Q: What does HSE06+D3 give for RaSnSeS2 (Pnma)?
A: The E_form is -1.29 eV atom⁻¹.